Calculated properties

* ScLa3Sr3Te8 (R-3m, no. 166): r2SCAN+rVV10 (remark: metallic, and in good metals electrons carry most of the heat) B/G 1.82, longitudinal acoustic velocity 3.68 km/s, shear wave velocity 2.07 km/s, Debye sound velocity vD 2.30 km/s, Debye temperature θD 207 K, minimum phonon thermal conductivity 0.40 W m⁻¹ K⁻¹
* Cr2MnSe4 (C2/m, no. 12): r2SCAN second-order elastic constant C11 92.6 GPa, second-order elastic constant C12 31.6 GPa, second-order elastic constant C13 39.7 GPa, second-order elastic constant C22 132 GPa, second-order elastic constant C23 44.4 GPa, second-order elastic constant C33 111 GPa
* CsSeO3F (P21/c, no. 14): r2SCAN volume 20.0 Å^3/atom
* Ba2Pt6GaGe (R-3m): r2SCAN unscreened plasma frequency 3.33 eV, vF,rms 4.47 ×10⁵ m/s, figure of merit ρ0λ 23.0 ×10⁻¹⁶ Ω m², ħω_p,min 1.78 eV, highest plasma frequency ωp in any direction 3.88 eV, resistivity–mean free path product along the best axis 17.4 ×10⁻¹⁶ Ω m²
* InZnCaBr5 (C2/c, no. 15): r2SCAN+rVV10 magnitude of e²qQ/h at the Zn site 3.82 MHz, highest NQR transition frequency for Zn 1.13 MHz, principal EFG component Vzz at the In site 6.22 ×10²¹ V/m², asymmetry parameter of the electric field gradient at In 0.34, magnitude of e²qQ/h at the In site 116 MHz, highest NQR transition frequency for In 19.2 MHz
* Zr3CBi (Cmcm, no. 63): r2SCAN unscreened plasma frequency 3.05 eV, vF,rms 3.88 ×10⁵ m/s, figure of merit ρ0λ 22.4 ×10⁻¹⁶ Ω m², ħω_p,min 2.43 eV, highest plasma frequency ωp in any direction 3.67 eV, resistivity–mean free path product along the best axis 15.6 ×10⁻¹⁶ Ω m²
* CuAsF5 (C2/c, no. 15): r2SCAN+rVV10 K0 29 GPa
* LaGa3B4O12 (R32, no. 155): r2SCAN E above hull 12 meV/atom, cohesive energy of the solid 6.15 eV per atom, mass per unit volume 4.89 g/cm^3
* In3AuAgPtY3 (P-6, no. 174): r2SCAN magnitude of e²qQ/h at the In site 151 MHz, highest NQR transition frequency for In 25.0 MHz
* Al12FeCr (Amm2, no. 38): r2SCAN volume 15.1 Å^3/atom
* Bi4Te3Se3 (R3m, no. 160): HSE06 calculated minimum direct band gap 0.63 eV, calculated Eg (with SOC) 0.16 eV, calculated minimum direct band gap with spin-orbit coupling 0.16 eV
* ZnMnIn4S8 (Cm): r2SCAN+rVV10 average Bader charge of Zn 0.96 e, average Bader charge of Mn 1.31 e, average Bader charge of In 1.36 e, average Bader charge of S -0.96 e
* IrPdIn2 (Fm-3m): r2SCAN enthalpy of formation -0.34 eV per atom
* La4RuCd (F-43m): r2SCAN K0 49 GPa
* RhNiSc2 (P4/mmm, no. 123): r2SCAN imaginary dielectric function ε2 (interband only) at 0.5 eV 56, imaginary dielectric function ε2 (interband only) at 0.75 eV 35, imaginary dielectric function ε2 (interband only) at 1 eV 20, imaginary dielectric function ε2 (interband only) at 1.25 eV 12, imaginary dielectric function ε2 (interband only) at 1.5 eV 10, imaginary dielectric function ε2 (interband only) at 2 eV 7.9
* NpCs2Se3 (C2/m, no. 12): HSE06 calculated Eg 2.05 eV